First-principles data

When Cd1 Mg2 S3 Te1 Zn1 in Pm is calculated with HSE06 hybrid DFT (remark: doubtful: it includes the strain energy of another functional's geometry), the enthalpy of mixing ΔH_mix from the Pm end members Cd₃ZnS₃Te and Mg₃ZnS₃Te is 10.94 meV atom⁻¹.